a mean-field microkinetic model on r2SCAN+rVV10//rev-vdW-DF2 (worse than guessing on published processes) run on Ru deposition on an Ru(0001) substrate by thermal ALD with sequential exposures to Ru(CO)₅ and then H₂O, doses: 10 Pa for 2 s then 100 Pa for 10 s, with 5 s purges (remark: this model missed its lab check; the model has no sink for the precursor's carbon, so any that stays limits growth; unlimited, CVD-like growth from an endless supply of gas, with solid C favoured) finished: net Ru growth per cycle (200 °C) = 210 atoms/nm², net Ru growth per cycle (300 °C) = 31000 atoms/nm², net Ru growth per cycle (400 °C) = 130000 atoms/nm²